the transition state of the gas-phase ligand exchange Hf(C2H5)Cl3 + Zn(C2H5)2 → Hf(C2H5)2Cl2 + Zn(C2H5)Cl, singlet path / ωB97X-D3(BJ) / r(Zn–Cl) for the bond being formed 2.33 Å / Mayer's bond order for the nascent zinc-chlorine bond 0.57